DFT results

Cs3Np3ZrSe8 (space group R-3m) by HSE06 -> calculated minimum direct band gap 1.26 eV
K2LiAsO4 (space group C2/m, No. 12) by r2SCAN -> calculated minimum direct band gap 4.80 eV
K4SiO4 (space group P2_1/c, No. 14) by HSE06 -> calculated minimum direct band gap 4.70 eV, calculated E_gap with SO coupling 4.65 eV
barium holmium oxide BaHo2O4 (space group Pnma, No. 62) by HSE06 (remark: 4f levels left out) -> calculated minimum direct band gap 4.77 eV